Computed values

According to hybrid DFT (HSE06), Fe6Mn [C2/m] (+3% strain applied along the [010] axis) (remark: not the ground state; doubtful: it relaxed to a cell whose proportions differ from the given one's by over 8%) has a net moment of 3.2 μB per atom.
According to DFT (PBEsol), NiAuRb2F6 [Fm-3m] has a net moment of 0.1 μB per atom.
At the DFT (PBEsol) level, MnGa [I-4m2] (remark: not the ground state) shows a net moment of 0.0 μB per atom.
According to r²SCAN+rVV10, Cd3Ir4Fe [P4/mmm] has a net moment of 0.6 μB per atom.
At the DFT (r2SCAN) level, ZnMn2TiO6 [R3] (+0.75% biaxial strain in the (0001) plane) shows a net moment of 0.2 μB per atom.
At the DFT (PBEsol) level, Zn2Fe3Ge [R-3m] shows a net moment of 1.0 μB per atom.
According to hybrid DFT (HSE06), AlVSc2O6 [R3] has a net moment of 0.2 μB per atom.
At the DFT (PBEsol) level, Ni8PdAu3 [P-6m2] (remark: doubtful: two programs disagree under PBEsol) shows a net moment of 0.3 μB per atom.